DFT results

free-standing (110) slab of polar orthorhombic (Pca21) HfO2 with 8 cation layers, polar axis c, 1×2 cell, bare by r2SCAN+rVV10 (remark: not checked against measurements; the k-mesh can miss a band edge) -> E_vac − E_VBM averaged over both surfaces 5.85 eV, EA (average of both surfaces) 1.61 eV, calculated energy band gap (counting any surface states) 4.25 eV
beta-Ga2O3 in C2/m, interstitial Cu by r2SCAN with HSE06 band edges (remark: a lower state may be missing; the carriers may be the host's own; a charge may not be stable; a further charge may be stable) -> upper limit of the stable charge-state range 3 e